When the S 2p3/2 core level of silver tetrathiophosphate [Pmn21] is calculated with hybrid DFT (HSE06), the binding energy from the valence band top is 161.14 eV.
When the O 1s core level of columbite calcium metaniobate is calculated with hybrid DFT (HSE06), the binding energy from the valence band top is 526.20 eV.
We ran DFT (r2SCAN) on the S 2p core level of Zn4Se3S [P-43m] (reference: 2H-TaS2, in space group 194) and found that its binding energy from the valence band top is 161.24 eV, its binding energy shift is 0.43 eV, its initial state part of the shift is -0.21 eV and its screening part of the shift is 0.64 eV.
When the O 1s core level of beta-lithium orthovanadate is calculated with hybrid DFT (HSE06), the binding energy from the valence band top is 526.28 eV.
We ran DFT (r2SCAN) on the B 1s core level of Ga3BN4 [Cm] (reference: ZrB2, in space group 191) and found that its binding energy from the valence band top is 189.92 eV, its binding energy shift is 2.02 eV, its initial state part of the shift is 0.73 eV and its screening part of the shift is 1.28 eV.
When the Pb 4f7/2 core level of PZT 25/75 [I4mm] is calculated with hybrid DFT (HSE06), the binding energy from the valence band top is 135.06 eV.
We ran DFT (r2SCAN) on the V 2p core level of brannerite-type copper metavanadate [C2/m] (reference: vanadium, in space group 229) and found that its binding energy from the valence band top is 514.72 eV, its binding energy shift is 2.62 eV, its initial state part of the shift is 1.22 eV and its screening part of the shift is 1.40 eV.
When the P 2p3/2 core level of chalcopyrite cadmium germanium phosphide is calculated with hybrid DFT (HSE06), the binding energy from the valence band top is 128.14 eV.
We ran DFT (r2SCAN) on the S 2p core level of Cu2ZnSnS4 [I-4] (reference: 2H-TaS2, in space group 194) and found that its binding energy from the valence band top is 162.18 eV, its binding energy shift is 1.37 eV, its initial state part of the shift is 0.98 eV and its screening part of the shift is 0.39 eV.
We ran DFT (r2SCAN) on the N 1s core level of 3R beta-CuSCN [R3m] (reference: TiN, in space group 225) and found that its binding energy from the valence band top is 398.56 eV, its binding energy shift is 1.39 eV, its initial state part of the shift is 0.01 eV and its screening part of the shift is 1.38 eV.
When the O 1s core level of KMoO3(IO3) [P21/c] is calculated with hybrid DFT (HSE06), the binding energy from the valence band top is 526.86 eV.
When the Zn 2p3/2 core level of beta-zinc diphosphide is calculated with hybrid DFT (HSE06), the binding energy from the valence band top is 1018.74 eV.
When the Sr 3d core level of BaSr3Ti4O12 [I4mm] (reference: strontium, in space group 225) is calculated with DFT (r2SCAN), the binding energy from the valence band top is 131.49 eV, the binding energy shift is -2.71 eV, the initial state part of the shift is -4.25 eV and the screening part of the shift is 1.54 eV.
We ran DFT (r2SCAN) on the Nb 3d core level of Sr5Nb4O15 [P-3c1] (reference: niobium, in space group 229) and found that its binding energy from the valence band top is 204.41 eV, its binding energy shift is 2.11 eV, its initial state part of the shift is 0.24 eV and its screening part of the shift is 1.87 eV.
We ran DFT (r2SCAN) on the Pt 4f core level of Sr2PtIrO6 [C2/m] (reference: platinum, in space group 225) and found that its binding energy from the valence band top is 71.96 eV, its binding energy shift is 0.89 eV, its initial state part of the shift is -0.01 eV and its screening part of the shift is 0.90 eV.
When the O 1s core level of cubic barium tin oxide is calculated with hybrid DFT (HSE06), the binding energy from the valence band top is 526.37 eV.
When the O 1s core level of Ba4Zr3TiO12 [P4/mmm] is calculated with hybrid DFT (HSE06), the binding energy from the valence band top is 526.18 eV.
We ran DFT (r2SCAN) on the O 1s core level of In7GeIrO8 [F-43m] (reference: IrO2, in space group 136) and found that its binding energy from the valence band top is 529.35 eV, its binding energy shift is -0.65 eV, its initial state part of the shift is -1.66 eV and its screening part of the shift is 1.01 eV.
We ran hybrid DFT (HSE06) on the Si 2p3/2 core level of orthorhombic beryllium silicon nitride [Pna21] and found that its binding energy from the valence band top is 98.48 eV.
We ran DFT (r2SCAN) on the In 3d core level of InGa3O6 [P-1] (reference: indium, in space group 139) and found that its binding energy from the valence band top is 442.42 eV, its binding energy shift is -1.48 eV, its initial state part of the shift is -3.33 eV and its screening part of the shift is 1.85 eV.
We ran hybrid DFT (HSE06) on the O 1s core level of bismuth(III) oxide [P-421c] and found that its binding energy from the valence band top is 526.68 eV.
We ran DFT (r2SCAN) on the Zn 2p core level of Cd3ZnTe4 [P-43m] (reference: zinc, in space group 194) and found that its binding energy from the valence band top is 1021.51 eV, its binding energy shift is -0.29 eV, its initial state part of the shift is -1.22 eV and its screening part of the shift is 0.92 eV.
When the Zn 2p core level of LN-type zinc metastannate (reference: zinc, in space group 194) is calculated with DFT (r2SCAN), the binding energy from the valence band top is 1019.54 eV, the binding energy shift is -2.26 eV, the initial state part of the shift is -4.44 eV and the screening part of the shift is 2.19 eV.
When the O 1s core level of MgInMoO4 [Imma] is calculated with hybrid DFT (HSE06), the binding energy from the valence band top is 528.91 eV.
When the Ge 3d5/2 core level of hexagonal GST-225 is calculated with hybrid DFT (HSE06), the binding energy from the valence band top is 29.40 eV.
We ran hybrid DFT (HSE06) on the As 3d5/2 core level of Sb2AsS2 [C2/m] and found that its binding energy from the valence band top is 40.53 eV.
We ran DFT (r2SCAN) on the Tl 4f core level of TlAgTeO3 [Iba2] (reference: thallium, in space group 194) and found that its binding energy from the valence band top is 116.99 eV, its binding energy shift is -0.81 eV, its initial state part of the shift is -2.11 eV and its screening part of the shift is 1.30 eV.
When the S 2p core level of Sb4Se3S3 [P21/m] (reference: 2H-TaS2, in space group 194) is calculated with DFT (r2SCAN), the binding energy from the valence band top is 160.78 eV, the binding energy shift is -0.03 eV, the initial state part of the shift is 0.00 eV and the screening part of the shift is -0.03 eV.
When the Sr 3d5/2 core level of SrCu2O3 [Cmmm] is calculated with hybrid DFT (HSE06), the binding energy from the valence band top is 129.95 eV.
When the V 2p3/2 core level of vanadium dioxide(M1) is calculated with hybrid DFT (HSE06), the binding energy from the valence band top is 512.65 eV.
When the Zr 3d5/2 core level of ZrV2O7 [Pa-3] is calculated with hybrid DFT (HSE06), the binding energy from the valence band top is 177.88 eV.
We ran hybrid DFT (HSE06) on the Sr 3d5/2 core level of Sr3W2O9 [C2/c] and found that its binding energy from the valence band top is 129.58 eV.